r2SCAN meta-GGA run on barium palladium osmium oxide Ba2PdOsO6 in C2/m finished: per-atom electron population of the occupied Ba(5p) states = 5.9, EF-referenced center of mass of the occupied Ba 5p partial DOS = -11.84 eV, per-atom electron population of the occupied Pd(4d) states = 8.5, EF-referenced center of mass of the occupied Pd 4d partial DOS = -2.76 eV, per-atom electron population of the occupied Os(5d) states = 5.1, EF-referenced center of mass of the occupied Os 5d partial DOS = -5.21 eV
r2SCAN meta-GGA run on tantalum aluminum silicide Ta6AlSi in Pm-3 finished: 5d-projected local density of states at the Fermi level per eV per tantalum atom = 1.40, 3p-projected local density of states at the Fermi level per eV per aluminum atom = 0.48, 3p-projected local density of states at the Fermi level per eV per silicon atom = 0.26
r2SCAN meta-GGA run on Sc-Hf-Co compound Sc4HfCo5 in P4/mmm finished: worst-axis ρ0λ = 19.9 ×10⁻¹⁶ Ω m², spin polarization of the current = 52 %
r2SCAN meta-GGA run on Ba2CaAg6 in P6/mmm finished: spectral extent of optical hyperbolicity = 0.00 eV, ⟨ε2^inter⟩ (800–2500 nm) = 24
r2SCAN meta-GGA run on Sc6Pd5Ag in Immm finished: worst-axis ρ0λ = 10.3 ×10⁻¹⁶ Ω m²
r2SCAN meta-GGA run on Y8C3Se3S in R-3m (remark: metallic, and in good metals electrons carry most of the heat) finished: ratio of bulk to shear moduli (K/G) = 1.43, longitudinal wave speed cL = 5.82 km/s, vt = 3.50 km/s, average sound velocity = 3.87 km/s, Debye characteristic temperature = 415 K, minimum lattice thermal conductivity κ_min = 0.92 W/(m K)
r2SCAN+rVV10 run on SeF in P1 finished: shortest Se–F distance = 1.72 Å, closest Se–Se contact distance = 2.33 Å
r2SCAN meta-GGA run on CsSnSbF6 in P3 finished: Bader volume averaged over Cs sites = 37.7 Å^3, Bader volume averaged over Sn sites = 26.5 Å^3, Bader volume averaged over Sb sites = 20.0 Å^3, Bader volume averaged over F sites = 16.8 Å^3
r2SCAN meta-GGA run on Eu-Mg-Cu compound EuMg2Cu9 in P63/mmc (remark: metallic, and in good metals electrons carry most of the heat) finished: ratio of bulk to shear moduli (K/G) = 2.28, longitudinal wave speed cL = 4.71 km/s, vt = 2.48 km/s, average sound velocity = 2.77 km/s, Debye characteristic temperature = 338 K, minimum lattice thermal conductivity κ_min = 0.90 W/(m K)
r2SCAN+rVV10 shifted to the HSE06 gap run on Hf2I3Br3 in P-62m finished: absorption threshold for vertical transitions at α = 10 μm⁻¹ = 1.09 eV, maximum theoretical PV efficiency for a 0.5-micrometer-thick absorber (direct absorption only) = 14.6 %
r2SCAN meta-GGA run on copper scandium selenide Cu4ScSe4 in I-42m finished: shortest Cu–Se distance = 2.41 Å, shortest Sc–Se distance = 2.53 Å
r2SCAN meta-GGA run on Fe-Ni compound Fe4Ni5 in Immm finished: volume dependence of the magnetic moment, ∂ln m/∂ln V = 0.39, bulk modulus B = 198 GPa
r2SCAN+rVV10 run on cesium silver ruthenium chloride Cs2AgRuCl6 in Fm-3m finished: volume per atom = 26.1 A^3/atom
r2SCAN + SOC run on Bi2O(SO4)2 in P-1 finished: spin-splitting energy ΔE (VB) = 0.00 meV, linear-in-k valence-band spin-splitting parameter = 0.00 eV Å, spin-orbit-induced spin splitting in the conduction band = 0.00 meV, linear spin-splitting coefficient of the conduction band = 0.00 eV Å
r2SCAN meta-GGA run on ScMgPt6 in P4/mmm finished: unscreened plasma energy of the conduction electrons = 5.44 eV, minimum Drude plasma frequency over polarization directions = 5.09 eV, first (lowest) plasmon energy = 20.92 eV, solar absorptance of an opaque sample = 37 %, T_vis of a 10 nm film = 14 %, spectral extent of optical hyperbolicity = 0.00 eV
r2SCAN+U run on CuCoF7 in Imma finished: per-atom electron population of the occupied Cu(3d) states = 8.7, barycentre of the filled part of the Cu 3d band referenced to the valence band edge Ev = -3.34 eV, per-atom electron population of the occupied Co(3d) states = 6.6, barycentre of the filled part of the Co 3d band referenced to the valence band edge Ev = -4.57 eV, per-atom electron population of the occupied F(2p) states = 5.5, barycentre of the filled part of the F 2p band referenced to the valence band edge Ev = -2.32 eV
r2SCAN meta-GGA run on epsilon-Tm2S3 finished: energy spacing of the two uppermost valence bands = 0.00 eV
r2SCAN meta-GGA run on MgPtIn in F-43m finished: Fermi-level density of states g(EF) in the presence of SOC = 0.43 per eV per atom
r2SCAN+rVV10 run on chromium telluride CrTe3 in P-1 finished: modulus of the Cr atomic spin moment with SO coupling = 3.01 μ_B
r2SCAN meta-GGA run on lanthanum nickel platinum boride La2NiPt6B in R-3m finished: Fermi-level density of states g(EF) in the presence of SOC = 0.39 per eV per atom, cohesive energy per atom with spin-orbit coupling (SOC) = 5.76 eV/atom
HSE06 hybrid DFT run on Cs4BiSbCl12 in I41/amd finished: calculated E_gap with SO coupling = 1.29 eV
r2SCAN meta-GGA run on cesium potassium gold oxide CsK2AuO2 in Pnma finished: mean Bader charge on cesium atoms = 0.79 e, mean Bader charge on potassium atoms = 0.81 e, mean Bader charge on gold atoms = 0.06 e, mean Bader charge on oxygen atoms = -1.23 e
r2SCAN meta-GGA run on Mg3Ag12Al in P4/mmm finished: E_form = -0.10 eV/atom
r2SCAN+rVV10 run on C8H13Br2NO4 in P21 finished: electron effective mass m* = 10.00 m0